{"formula": "reaction Rh(cod)(Cp)* → Rh(Cp)* + cod* on Rh(111) precovered with 7.6 CO per nm²", "case": "1.57 nm² cell, cod: 1,5-cyclooctadiene", "xc": "optB88-vdW//rev-vdW-DF2", "remark": "the same calculation in rev-vdW-DF2 missed its lab check on clean surfaces' barriers; the barrier may be too high, as the path starts above the reactants' lowest state; DFT didn't follow the whole path; the clean surface's value is doubtful", "ΔΔE_TS (covered − clean, each vs. gas phase) [eV]": -0.44}
{"formula": "tetragonal SrTiO3", "case": "Pd dopant on a Ti site, spin-polarized, total moment 0 μB at charge state 0 and 1 μB at charge state -1", "xc": "HSE06", "remark": "the carrier changes its orbital on the way; depends on the cell's size; may include a distortion of the host itself; from an extrapolated curve; such barriers missed their lab check, and real ones can be far lower", "classical barrier to electron trapping by the defect in charge state 0, from configuration-coordinate curves [eV]": 0.00}
{"formula": "CoSi2", "sg": "Fm-3m", "case": "randomly distributed C interstitials, 12.1 per 100 lattice sites, begun on the site that a DFT search chose, begun with parallel moments, atoms at rest, averaged over directions, two spin channels in parallel", "xc": "PBEsol + Kubo-Greenwood", "remark": "not checked against measurements; the interstitials may not be on their most stable site; another site could change it twofold or more; many defects may have changed form on relaxing; some light atoms bonded to each other; not fully relaxed", "residual (zero-temperature) resistivity [micro-ohm cm]": 142, "ratio of residual resistivity ρ_0 to defect content [μΩ cm per % of sites]": 12}
{"formula": "corundum (Al2O3)", "case": "pair made of a F dopant on an O site and an Y dopant on an Al site, charge 0, spin 1/2, about C1 symmetry, nucleus: O with 4 Al at 1.87 to 2.07 Å, 2.97 Å from the atom with the most spin", "xc": "DD-PBE0 on HSE06 geometries", "remark": "this charge is never the stable one", "isotropic part of the ¹⁷O hyperfine tensor [MHz]": -65.4, "A_dip(¹⁷O) (A∥ = A_iso + 2A_dip) [MHz]": -4.72, "¹⁷O quadrupole coupling constant [MHz]": 2.18, "∫(ρ↑ − ρ↓) dV over the atom's Voronoi cell [electrons]": 0.044}
{"formula": "T-phase (P42/nmc) ZrO2 (101) film with 6 layers of metal ions and vacuum on both sides", "case": "orientation indexed to a 3.6 × 3.6 × 5.2 Å cell, clean slab, 1 substitutional La at Zr sites with 1 interstitial H in each 45 Å² lateral cell, dopants one cation layer below the surface", "xc": "r²SCAN+rVV10", "remark": "not checked against measurements", "average change in bond vectors upon doping, cation layer 1 counted from the surface near the dopants [Å]": 0.56, "average change in bond vectors upon doping, cation layer 2 counted from the surface near the dopants [Å]": 0.44, "average change in bond vectors upon doping, cation layer 3 counted from the surface near the dopants [Å]": 0.12, "average change in bond vectors upon doping, cation layer 4 counted from the surface near the dopants [Å]": 0.03, "average change in bond vectors upon doping, cation layer 5 counted from the surface near the dopants [Å]": 0.03, "average change in bond vectors upon doping, cation layer 6 counted from the surface near the dopants [Å]": 0.06}
{"formula": "amorphous Ta2O5 surface bearing 4.7 OH groups per nm²", "case": "reaction O-Ta(NMe2)4* + H2O → O-Ta(NMe2)3(OH)* + HNMe2 (co-reactant's ligand exchange; following O-H* + Ta(NMe2)5 → O-Ta(NMe2)4* + HNMe2; the grafted Ta is bonded to one O and one OH of the surface), in-plane supercell area 1.27 nm²", "xc": "r²SCAN+rVV10", "remark": "this method missed its lab check on barriers; a barrierless path may exist; one patch of a glass that a learned potential made; the path ends above the lowest product, and the step's own rise may be far lower", "energetic span δE, max(E_j − E_i) with state j after state i, desorption included [eV]": 0.94}
{"formula": "ZnSe", "case": "Ge dopant on a Zn site, energetically preferred configuration in each charge state", "xc": "r²SCAN", "remark": "not checked against measurements", "charge-state transition level (+1/0) referenced to the VBM [eV]": 0.93, "d(E_T − E_V)/dp, +1/0 level [meV/GPa]": 21, "pressure derivative of the (+1/0) level depth below the conduction-band minimum [meV/GPa]": 45}
{"formula": "magnesium-doped HfO2, monoclinic P21/c polymorph, 6.25% cation-site substitution, 3.12% of O sites vacant as compensation", "case": "-2% biaxial strain relative to the polar phase's (111) plane, lowest-energy orientation for this phase, one Hf30Mg2O62 SQS cell", "xc": "r²SCAN+rVV10", "remark": "not checked against measurements; the monoclinic phase is strongly distorted", "mean static dielectric constant at fixed strain": 19.8, "static out-of-plane κ at fixed strain, long axis ≈55° and twofold axis ≈55° from the film normal, normal within its acute angle": 19.4, "one third of the trace of the optical dielectric tensor": 4.47, "smallest eigenvalue of the static ε_r tensor at zero strain change": 15.5, "intermediate principal value of the clamped static dielectric tensor": 19.7, "ε_max^S (static, largest principal value)": 24.3}
{"formula": "ordered GeSe0.75S0.25", "sg": "P-1", "case": "Pd dopant on a Ge site, ordered alloy, Wyckoff 2i, site coordination 1 S + 2 Se, d_avg = 2.53 Å", "xc": "HSE06", "d_NN(Pd–S) at q = 0 [Å]": 2.43, "off-centre displacement of the Pd atom at charge 0 [Å]": 1.30, "d_NN(Pd–S) at q = -1 [Å]": 2.48, "off-centre displacement of the Pd atom at charge -1 [Å]": 1.30, "d_NN(Pd–Se) at q = -2 [Å]": 2.51, "off-centre displacement of the Pd atom at charge -2 [Å]": 1.03}
{"formula": "the gas-phase dissociative electron attachment e⁻ + La(NH2)(NMe2)2 → La(NH2)(NMe2) + NMe2⁻", "xc": "r²SCAN-D4//ωB97X-D3(BJ)", "remark": "not checked against measurements", "thermodynamic threshold energy at 0 K [eV]": 2.83}
{"formula": "adsorbate-free Pd(111)", "case": "O atom (in C5MoO5; bonded to C; O-C 1.14 Å) of reacted Mo(CO)6 (split into C5MoO5 (on Pd) and CO (on Pd)), surface coverage 0.95 nm⁻²", "xc": "r²SCAN ΔSCF on r²SCAN+rVV10 geometries", "remark": "not checked against measurements; other products may be lower; a charge-transfer final state, so the main line may lie higher", "core-level shift (CLS) of O 1s, after addition of the surface's pre-adsorption work function, with respect to O bound to C in the free hexacarbonylmolybdenum(0) molecule [eV]": -2.31, "final-state (screening) part of the O 1s shift (relative to O bonded to C in gaseous hexacarbonylmolybdenum, after adding the adsorbate-free surface's work function) [eV]": -2.38}
{"formula": "a-In–Ga–Zn–O with cation ratio In:Ga:Zn = 1:4:1", "case": "O atom (bonded to 1 In and 2 Ga; 3.40 Å from the defect) at interstitial H (charge +1; as a hydroxyl; nearest metals Ga at 2.4 Å, In at 2.8 Å, Ga at 2.8 Å, Ga at 3.0 Å and In at 3.1 Å)", "xc": "r²SCAN", "remark": "such values missed their lab check; a learned potential made the glass", "¹⁷O quadrupole coupling C_Q (eQV_zz/h) [MHz]": 5.32, "asymmetry η_Q of the quadrupole coupling tensor": 0.06}
{"formula": "zinc-blende AlP", "sg": "F-43m", "case": "Nb dopant on an Al site", "xc": "DD-RSH-CAM", "d_NN(Nb–P) at q = +2 [Å]": 2.40, "off-centre displacement of the Nb atom at charge +2 [Å]": 0.09, "d_NN(Nb–P) at q = +1 [Å]": 2.42, "off-centre displacement of the Nb atom at charge +1 [Å]": 0.08, "d_NN(Nb–P) at q = 0 [Å]": 2.45, "off-centre displacement of the Nb atom at charge 0 [Å]": 0.05}
{"formula": "fifth intermediate in the aqueous cleavage of the Ge-O bond of GeF3-OSi(OH)3 (a cluster model of a silicate of Ge) by OH⁻", "case": "3 further explicit waters, etchant at 1 mol/L, associative path; at this point: adduct", "xc": "ωB97M-V/SMD//B3LYP-D4", "WBI of the Ge–O bond to the leaving group": 0.30, "IAO net charge q(Ge) of the central atom [e]": 1.80, "IAO-derived partial atomic charge on the O being displaced [e]": -0.85}
{"formula": "InGaZnO4", "sg": "P2/m", "case": "pair made of a N dopant on an O site and a Sn dopant on an In site, cation-ordered model, In site with 6 nearest-neighbour O averaging 2.19 Å, O site with 1 Ga and 3 In nearest neighbours averaging 2.15 Å, net spin moment 1 μB for charge +3 and 2 μB for charge +2, metastable structure for charge +2", "xc": "r²SCAN", "remark": "it has rearranged away from the named sites; one charge is never the lowest (negative U); the pair isn't bound at some charges; from an extrapolated curve; such values missed their lab check", "reorganisation energy λ for q = +2, starting at the q = +3 equilibrium geometry [eV]": 1.00}
{"formula": "C at the coherent Σ3 (112)[1-10] twin STGB of W (bcc)", "case": "interstitial solute, areal density 2.71 nm⁻²", "xc": "r²SCAN + Landauer transport", "remark": "this method missed its lab check on pure metals' clean boundaries; may not be converged", "RA_doped − RA_clean [fΩ m²]": 0.23, "area-normalized resistance [fΩ m²]": 1.23, "mean probability of electron backscattering at the interface [%]": 50.6, "ballistic Landauer conductance per unit area [×10¹⁵ S/m²]": 0.4133}